r2SCAN meta-GGA predicts that RbZn(HSeO3)2Cl (P2/c) has a bulk over shear modulus of 2.11, a longitudinal sound speed of 3.53 km/s, a transverse sound speed of 1.90 km/s, a mean sound speed of 2.12 km/s, a Debye temperature of 251 K and a minimum lattice thermal conductivity of 0.64 W/(m K).